Calculated properties

HSE06 defect energies in mass action predicts that 10^17 cm⁻³ Cd-doped GaSe from growth at 750 °C and anion share 1 (remark: in holes, at the solubility limit) has a base-10 logarithm of the doping limit per cm³ of 15.64.